DFT results

AgInSe2 (R-3m, #166), zinc incorporated on the silver sublattice (Zn_Ag), site fraction 1/7 by GGA-PBEsol → lattice parameter a 3.942 Å, unit-cell parameter c 19.25 Å, average distance from the impurity site to the 6 nearest atoms 2.706 Å, change in cell volume per atom -0.369 %
CaNi4O8 (R-3m, #166), cobalt incorporated on the nickel sublattice (Co_Ni) (site 1 of 2), site fraction 1/8 by GGA-PBEsol → lattice parameter a 5.630 Å, unit-cell parameter c 16.37 Å, average distance from the impurity site to the 6 nearest atoms 1.884 Å, change in cell volume per atom -1.574 %
GeSiO4 (I-4, #82), tin incorporated on the germanium sublattice (Sn_Ge), site fraction 1/5 by r2SCAN meta-GGA → lattice parameter a 5.019 Å, unit-cell parameter c 7.496 Å, average distance from the impurity site to the 4 nearest atoms 1.930 Å, change in cell volume per atom 3.112 %
BaNiO3 (P63mc, #186), zinc incorporated on the nickel sublattice (Zn_Ni), site fraction 1/6 by GGA-PBEsol → lattice parameter a 5.585 Å, unit-cell parameter c 4.837 Å, average distance from the impurity site to the 6 nearest atoms 2.027 Å, change in cell volume per atom 0.867 %
ThOs2 (Fd-3m, #227), yttrium incorporated on the thorium sublattice (Y_Th), with 25% yttrium by r2SCAN meta-GGA → lattice parameter a 7.662 Å, average distance from the impurity site to the 16 nearest atoms 3.195 Å, change in cell volume per atom -1.235 %
Sc2Se (P63/mmc, #194) by r2SCAN meta-GGA → lattice parameter a 3.594 Å, unit-cell parameter c 12.28 Å
BaMn2PAs (I4mm, #107) by r2SCAN meta-GGA → lattice parameter a 3.836 Å, unit-cell parameter c 13.46 Å
Sc3Pt7Si4 (P-1, #2), niobium incorporated on the scandium sublattice (Nb_Sc) (16-fold site), site fraction 1/6 by r2SCAN meta-GGA → lattice parameter a 3.935 Å, cell parameter along the b axis 7.710 Å, unit-cell parameter c 8.081 Å, average distance from the impurity site to the 16 nearest atoms 3.119 Å, change in cell volume per atom -1.031 %
Ga2Al5PAs6 (Cm) by HSE06 hybrid DFT → lattice parameter a 28.57 Å, cell parameter along the b axis 3.996 Å, unit-cell parameter c 5.646 Å
Ti3Zn2O (P4132, #213), aluminum incorporated on the zinc sublattice (Al_Zn), site fraction 1/8 by r2SCAN meta-GGA → lattice parameter a 6.811 Å, average distance from the impurity site to the 12 nearest atoms 2.772 Å, change in cell volume per atom 0.483 %
Ca2LaAlN (P2/m, #10) by r2SCAN meta-GGA → lattice parameter a 4.931 Å, cell parameter along the b axis 4.940 Å, unit-cell parameter c 5.032 Å
TiPd5Sb (P4/mmm), Cd substituting for Sb, 1 in 4 by r2SCAN meta-GGA → lattice parameter a 3.956 Å, unit-cell parameter c 7.447 Å, average distance from the impurity site to the 8 nearest atoms 2.723 Å, change in cell volume per atom -0.419 %
Co2AlSi2 (P-3m1, #164), copper incorporated on the cobalt sublattice (Cu_Co), site fraction 1/12 by r2SCAN meta-GGA → lattice parameter a 3.911 Å, unit-cell parameter c 4.586 Å, average distance from the impurity site to the 11 nearest atoms 2.509 Å, change in cell volume per atom 0.999 %
In2PSb (P3m1, #156) by r2SCAN meta-GGA → lattice parameter a 4.391 Å, unit-cell parameter c 7.259 Å
Hf5Cu3 (P4/mmm, #123) by r2SCAN meta-GGA → lattice parameter a 3.157 Å, unit-cell parameter c 14.51 Å
HfGe2SiO8 (C2/m, #12) by HSE06 hybrid DFT → lattice parameter a 8.772 Å, cell parameter along the b axis 5.884 Å, unit-cell parameter c 4.476 Å
Ba4N2FBr (R-3m) by r2SCAN meta-GGA → lattice parameter a 4.067 Å, unit-cell parameter c 43.59 Å
ScZrSnC (P-6m2, #187), nitrogen incorporated on the carbon sublattice (N_C), site fraction 1/8 by r2SCAN meta-GGA → lattice parameter a 3.362 Å, unit-cell parameter c 14.70 Å, average distance from the impurity site to the 6 nearest atoms 2.284 Å, change in cell volume per atom -0.805 %
Pb4S3Se (Fmm2, #42), bismuth incorporated on the lead sublattice (Bi_Pb) (next to 5 S and 1 Se), site fraction 1/16 by GGA-PBEsol → lattice parameter a 8.377 Å, cell parameter along the b axis 11.89 Å, unit-cell parameter c 8.466 Å, average distance from the impurity site to the 6 nearest atoms 2.887 Å, change in cell volume per atom -0.178 %
Ga2Al2NP3 (P1, #1) by r2SCAN meta-GGA → lattice parameter a 3.663 Å, cell parameter along the b axis 6.367 Å, unit-cell parameter c 6.372 Å
Hf2AsP (P63/mmc, #194) by GGA-PBEsol → lattice parameter a 3.677 Å, unit-cell parameter c 12.48 Å, ρ_calc 10.52 g/cm³, mean nearest-neighbour distance 2.588 Å, minimum atomic pair distance r_min 2.539 Å
CuInSnS4 (Imma, #74), silicon incorporated on the indium sublattice (Si_In), site fraction 1/4 by r2SCAN meta-GGA → lattice parameter a 7.387 Å, cell parameter along the b axis 7.379 Å, unit-cell parameter c 10.44 Å, average distance from the impurity site to the 6 nearest atoms 2.388 Å, change in cell volume per atom -2.280 %
Pd4NiCu3 (P4/mmm, #123), lithium incorporated on the copper sublattice (Li_Cu) (site 2 of 3), site fraction 1/12 by r2SCAN meta-GGA → lattice parameter a 4.140 Å, unit-cell parameter c 6.134 Å, average distance from the impurity site to the 8 nearest atoms 2.559 Å, change in cell volume per atom -0.179 %
YAlGeO5 (Pbam, #55), silicon incorporated on the germanium sublattice (Si_Ge), site fraction 1/4 by r2SCAN meta-GGA → lattice parameter a 7.204 Å, cell parameter along the b axis 8.302 Å, unit-cell parameter c 5.584 Å, average distance from the impurity site to the 5 nearest atoms 1.751 Å, change in cell volume per atom -1.402 %
double perovskite Sr2AlTaO6 (Fm-3m, #225), gallium incorporated on the tantalum sublattice (Ga_Ta), site fraction 1/4 by r2SCAN meta-GGA → lattice parameter a 7.771 Å, average distance from the impurity site to the 6 nearest atoms 1.985 Å, change in cell volume per atom -0.611 %
Hf5Co4Pd (P4/mmm, #123) by r2SCAN meta-GGA → lattice parameter a 3.179 Å, unit-cell parameter c 16.21 Å, ρ_calc 12.51 g/cm³, mean nearest-neighbour distance 2.756 Å, minimum atomic pair distance r_min 2.739 Å
Na2CdSnO4 (P2/m), N substituting for O (next to 1 Cd, 3 Na and 2 Sn), 1 in 16 by r2SCAN meta-GGA → lattice parameter a 5.731 Å, cell parameter along the b axis 3.225 Å, unit-cell parameter c 5.759 Å, average distance from the impurity site to the 6 nearest atoms 2.348 Å, change in cell volume per atom 0.492 %
PbO2 (Pnma, #62), gold incorporated on the lead sublattice (Au_Pb), site fraction 1/8 by r2SCAN meta-GGA → lattice parameter a 8.219 Å, cell parameter along the b axis 3.482 Å, unit-cell parameter c 5.617 Å, average distance from the impurity site to the 7 nearest atoms 2.193 Å, change in cell volume per atom -0.097 %
AgInTe2 (I-42d, #122), gold incorporated on the silver sublattice (Au_Ag), site fraction 1/8 by r2SCAN meta-GGA → lattice parameter a 6.509 Å, unit-cell parameter c 12.83 Å, average distance from the impurity site to the 4 nearest atoms 2.753 Å, change in cell volume per atom -0.256 %
Pb7S2Se2Te3 (P-1) by r2SCAN meta-GGA → lattice parameter a 4.422 Å, cell parameter along the b axis 9.981 Å, unit-cell parameter c 10.83 Å
SrNbNO2 (P4mm, #99), arsenic incorporated on the nitrogen sublattice (As_N), site fraction 1/8 by r2SCAN meta-GGA → lattice parameter a 3.918 Å, unit-cell parameter c 4.797 Å, mean separation between the doped site and its nearest neighbour (NN) 2.345 Å, change in cell volume per atom 4.856 %
Hf4NbC2N3 (Cm, #8) by r2SCAN meta-GGA → lattice parameter a 10.18 Å, cell parameter along the b axis 4.542 Å, unit-cell parameter c 7.185 Å